| Compound | Theory | Remark | Rate per path of descending the step by exchange (25 °C) [s⁻¹] | Rate per path of descending the step by exchange (100 °C) [s⁻¹] | Rate per path of descending the step by exchange (250 °C) [s⁻¹] | Rate per path of descending the step by exchange (400 °C) [s⁻¹] |
|---|---|---|---|---|---|---|
| single Sn atom adsorbed at an A-type, square-microfaceted step of Pd(111) | transition-state theory on r2SCAN+rVV10 with PBEsol's prefactor | this method missed its lab check on barriers; the slab's magnetism may be an artefact; the prefactor is assumed, and may be tenfold off | 4.9e+07 | 4e+08 | 4.5e+09 | 1.7e+10 |